First-principles data

Calculations on an O atom (neighbours Ga at 1.85 Å (which has 4 O), Zn at 1.90 Å (4 O), In at 2.17 Å (6 O)) in amorphous In-Ga-Zn oxide (In:Ga:Zn = 3:2:1) (defect-free, quenched sample 4, 1 eV broadening, energy scale calibrated to ZnO's measured peak) with r²SCAN with half a core hole (remark: such values missed their lab check; a learned potential made the glass) yield an O K-edge XANES onset energy at σ = 0.25 Mb of 531.82 eV, an absorption-weighted mean photon energy ⟨E⟩ at the O K edge from 528 to 548 eV of 538.92 eV, an O K-edge XAS peak position (1st of 3 peaks) of 533.5 eV, an O K-edge absorption peak energy (2nd of 3 peaks) of 539.0 eV and an oxygen K-edge NEXAFS peak position (3rd peak out of 3) of 543.8 eV.